DFT results

At the rev-vdW-DF2 level, SbNbCl₄I₄ (Cmmm, #65) shows a volume of 33 Å³ per atom.